First-principles data

compound & space group & case & method & energy of substitution [eV] \\
\hline
BaCuBi & P63/mmc & Ge substituting for Bi, 1 in 8 & r2SCAN+rVV10 & 0.71 \\
AuAg2Sn & No. 119 & cadmium substitutional on gold (Cd_{Au}), 1-in-8 replacement & PET-OMAD-S (machine-learned potential) & 0.20 \\